According to TM, Sn2Ni [Fm-3m] has a calculated band gap of 0.0 eV.

At the DFT-PBEsol level, the (100) Ga2Hf surface [Cmmm] (5.9 Å thick layer) shows a work function of 4.2 eV.

At the hybrid DFT (HSE06) level, Co substituting for Ta in Ta2AlC MAX phase [P63/mmc] (1 in 16) shows a substitution energy of 3.2 eV.

At the PET-OMat-S+D3(BJ) (machine-learned potential) level, a 2D form of Ga3In3STe5 [Cm] (thickness of 2 layers) shows a cleavage energy of 0.3 J/m2.

At the r2SCAN+SOC level, the (110) Nb5Se4 surface [I4/m] (13.9 Å thick layer) (remark: doubtful: it includes the strain energy of another functional's geometry) shows a surface energy of 0.6 J/m2.

According to DFT (r2SCAN), BaHBrCl [Pm] has an elastic Debye temperature of 170.7 K.

According to DFT (r2SCAN), Ca3LaInSnGe4 [Pm] has a calculated band gap of 0.0 eV.

At the PBEsol+SOC level, the (110) NbVO4 surface [C2/m] (3.7 Å thick layer) shows a magnetic moment of 0.3 μB/atom.